DFT results

compound & method & remark & total-energy difference E − E_P3221 [meV atom⁻¹] \\
\hline
β-HgS & PET-OMAD-S (machine-learned potential) & doubtful: it includes the strain energy of another functional's geometry & -1.92 \\